With MACE-MPA-0 (machine-learned potential), we obtain for Cu$_{2}$ZrAs$_{2}$ (P-3m1) a bulk modulus of 100 GPa.
Calculations on delafossite silver indium oxide (R-3m) (+1.2% strain applied along the [1-100] axis) with r2SCAN yield a minimum optical phonon frequency ω$_{min}$ at the Γ point (imaginary modes negative) of 81.06 1/cm.
With OFR2, we obtain for CrFeCoGe (F-43m) (remark: doubtful: it includes the strain energy of another functional's geometry) an enthalpy of formation of -0.01 eV/atom.
With PBEsol, we obtain for Ca$_{8}$N$_{2}$Bi$_{2}$TeSe (Amm2) an electron effective mass m* of 0.29 mₑ.
With HSE06, we obtain for Nb$_{2}$Pd (I4/mcm) (remark: without LO-TO splitting) a highest optical phonon frequency at Γ of 316 1/cm.
Calculations on Nb3Ti4Mo (P4/mmm) with PBEsol yield a volume per atom of 16.4 Å^3/atom.
With PET-MAD-S 1.6 (machine-learned potential), we obtain for Li2Ba2ZrS5 (C2/m) a minimum optical phonon frequency ω$_{min}$ at the Γ point (imaginary modes negative) of 35.54 1/cm.
With PBEsol, we obtain for In2NAs (P-4m2) a stiffness matrix element C44 of 36.45 GPa, a Poisson's ratio (Hill) of 0.340, a Vickers hardness (empirical model) of 4.522 GPa, a polycrystalline longitudinal elastic wave velocity v$_{l}$ of 4.432 km s⁻¹, an isotropic aggregate V$_{S}$ of 2.180 km s⁻¹ and a θ$_{D}$^el of 264.2 K.
With PET-OMAD-S (machine-learned potential), we obtain for InGa$_{4}$N$_{4}$Sb (R3m) a volume per atom of 14.9 Å^3/atom.
With PBEsol, we obtain for ZnSiN2 (I-42d) (+1% biaxial strain in the (001) plane) a calculated smallest valence-to-conduction band gap at the same k-point of 3.284 eV.
Calculations on PbGe$_{3}$ (I-42d) with r2SCAN yield a volume per atom of 27.0 Å^3/atom.
Calculations on Al$_{3}$AsSb$_{2}$ (Pmm2) with PET-OMat-S+D3(BJ) (machine-learned potential) yield a volume per atom of 26.9 Å^3/atom.